When Rh5W3 (No. 38) (P = 6 GPa) is calculated with PBEsol, the calculated band-gap energy is 0.00 eV.